Simulation summary

- Ge2O(BO3)2 (space group C2): r2SCAN meta-GGA magnetic moment 0.00 μ_B/atom
- Co1 Mn1 Na1 Rb1 Se3 (space group P-1, #2): r2SCAN meta-GGA magnetic moment 0.00 μ_B/atom
- Al1 Mo16 S32 Ti4 (space group P-43m, #215): r2SCAN meta-GGA (remark: the magnetic order is undecided) magnetic moment 0.06 μ_B/atom
- Au1 Mn2 Pd1 (space group I4/mmm, #139): r2SCAN meta-GGA magnetic moment 0.00 μ_B/atom